Computed values

According to r2SCAN+SOC, orthorhombic NaAlP$_2$S$_6$ [No. 43] has a valence spin splitting of 3 meV and a conduction spin splitting of 0.00 meV.
At the r2SCAN+SOC level, orthorhombic Ag$_2$GeS$_3$ [No. 44] shows a valence spin splitting of 0.00 meV, a valence spin splitting coefficient α of 0.13 eV Å, a conduction spin splitting of 5 meV and a conduction spin splitting coefficient α of 0.61 eV Å.
At the r2SCAN+SOC level, orthorhombic GeAsS [No. 52] shows a valence spin splitting of 0.00 meV, a valence spin splitting coefficient α of 0.00 eV Å, a conduction spin splitting of 0.00 meV and a conduction spin splitting coefficient α of 0.00 eV Å.
At the r2SCAN+SOC level, Fr5BrF4 [C2/m] shows a valence spin splitting of 0.00 meV, a valence spin splitting coefficient α of 0.00 eV Å, a conduction spin splitting of 0.00 meV and a conduction spin splitting coefficient α of 0.00 eV Å.
At the r2SCAN+SOC level, monoclinic Pd$_2$As$_2$O$_7$ [No. 15] shows a valence spin splitting of 0.00 meV, a valence spin splitting coefficient α of 0.00 eV Å, a conduction spin splitting of 0.00 meV and a conduction spin splitting coefficient α of 0.00 eV Å.
According to r2SCAN+SOC, monoclinic CuPS$_4$ [No. 15] has a valence spin splitting of 0.00 meV, a valence spin splitting coefficient α of 0.00 eV Å, a conduction spin splitting of 0.00 meV and a conduction spin splitting coefficient α of 0.00 eV Å.
At the r2SCAN+SOC level, monoclinic Cs$_3$LiCe$_2$Se$_6$ [No. 12] shows a valence spin splitting of 0.00 meV, a valence spin splitting coefficient α of 0.00 eV Å, a conduction spin splitting of 0.00 meV and a conduction spin splitting coefficient α of 0.00 eV Å.
According to r2SCAN+SOC, tetragonal Li$_6$MgO$_4$ [No. 137] has a valence spin splitting of 0.00 meV, a valence spin splitting coefficient α of 0.00 eV Å, a conduction spin splitting of 0.00 meV and a conduction spin splitting coefficient α of 0.00 eV Å.